Calculated properties

Compound	Symmetry	measured	Theory	Result
NaEuPO4	No. 1	-	r2SCAN	density 5.00 g/cc; E_hull (compound itself excluded from the hull) 22 meV/atom; cohesive energy per atom 5.38 eV per atom
rubidium oxide (Rb2O)	No. 14	Rb2O (Fm-3m): density = 4 g/cm³, cohesive energy = 2.58 eV per atom (heats of formation)	r2SCAN	density 3.98 g/cc; E_hull (compound itself excluded from the hull) 25 meV/atom; cohesive energy per atom 2.48 eV per atom
L21 YCu2In	-	-	PBE	density 7.46 g/cc; E_hull (compound itself excluded from the hull) 28 meV/atom; cohesive energy per atom 3.72 eV per atom; N(E_F) 0.37 per eV per atom
Ir2MnAl	No. 139	-	r2SCAN	density 14.19 g/cc; E_hull (compound itself excluded from the hull) 17 meV/atom; cohesive energy per atom 6.02 eV per atom; N(E_F) 0.48 per eV per atom
Rh4Pt2Hg7Pb5	No. 8	-	r²SCAN+rVV10	density 14.14 g/cc; E_hull (compound itself excluded from the hull) 47 meV/atom; cohesive energy per atom 3.22 eV per atom; N(E_F) 0.42 per eV per atom
LiBaVO4	No. 173	-	r²SCAN+rVV10	density 4.06 g/cc; E_hull (compound itself excluded from the hull) 49 meV/atom; cohesive energy per atom 5.79 eV per atom
cinnabar HgTe	P3121	HgTe (F-43m): density = 8.17 g/cm³	rev-vdW-DF2	density 8.71 g/cc
NaCuFe2S4	I-42m	-	r2SCAN	density 3.38 g/cc; cohesive energy per atom 3.94 eV per atom
Bi2O2Te	P-3m1	-	r²SCAN+D4	density 9.18 g/cc; E_hull (compound itself excluded from the hull) 114 meV/atom
CoMnF6	P21/c	-	r²SCAN+U	density 3.88 g/cc; E_hull (compound itself excluded from the hull) -35 meV/atom
MnIrSn	F-43m	-	r2SCAN	density 10.52 g/cc; E_hull (compound itself excluded from the hull) 24 meV/atom; cohesive energy per atom 4.87 eV per atom; N(E_F) 0.42 per eV per atom
BaY3H6	No. 99	-	r2SCAN	density 4.21 g/cc; E_hull (compound itself excluded from the hull) 51 meV/atom; cohesive energy per atom 3.51 eV per atom; N(E_F) 0.29 per eV per atom
FeBeSi	I4mm	FeBeSi (Γ): density = 5.13 g/cm³	r2SCAN	density 5.40 g/cc; cohesive energy per atom 4.63 eV per atom
BaCdPb	Pnma	-	PBE	density 7.39 g/cc; E_hull (compound itself excluded from the hull) -53 meV/atom; cohesive energy per atom 2.35 eV per atom; N(E_F) 0.16 per eV per atom
KNiO3	No. 194	-	r²SCAN+U	density 3.52 g/cc; N(E_F) 0.81 per eV per atom
C15 LuFe2	Fd-3m	-	r2SCAN	density 10.14 g/cc; E_hull (compound itself excluded from the hull) 5 meV/atom; cohesive energy per atom 4.61 eV per atom; N(E_F) 1.01 per eV per atom
Ra3As2S8	No. 15	-	r²SCAN+rVV10	density 4.94 g/cc; E_hull (compound itself excluded from the hull) -36 meV/atom; cohesive energy per atom 4.05 eV per atom
Ba5PdGaPb	No. 69	-	r2SCAN	density 5.55 g/cc; cohesive energy per atom 3.03 eV per atom; N(E_F) 0.63 per eV per atom
K3Rh5Te10	No. 12	-	r2SCAN	density 5.73 g/cc; E_hull (compound itself excluded from the hull) 14 meV/atom; cohesive energy per atom 3.56 eV per atom; N(E_F) 0.34 per eV per atom
bismuth selenobromide (BiSeBr)	No. 62	density = 6.94 g/cm³ (298 K, X-ray)	r²SCAN+rVV10	density 6.84 g/cc; E_hull (compound itself excluded from the hull) -23 meV/atom; cohesive energy per atom 2.88 eV per atom
RaNiMn2O6	No. 12	-	r2SCAN	density 5.89 g/cc; E_hull (compound itself excluded from the hull) 18 meV/atom; cohesive energy per atom 5.10 eV per atom
AgTaO3	R-3c	AgTaO3 (perovskite type): density = 9.244 g/cm³ (X-ray cell volume)	r2SCAN	density 9.23 g/cc; E_hull (compound itself excluded from the hull) -1 meV/atom; cohesive energy per atom 6.07 eV per atom
In6CrO12	No. 148	-	r2SCAN	density 6.84 g/cc; E_hull (compound itself excluded from the hull) 92 meV/atom; cohesive energy per atom 4.45 eV per atom
Fe3PdAs4	No. 11	-	r2SCAN	density 8.01 g/cc; E_hull (compound itself excluded from the hull) 52 meV/atom; cohesive energy per atom 3.83 eV per atom; N(E_F) 0.29 per eV per atom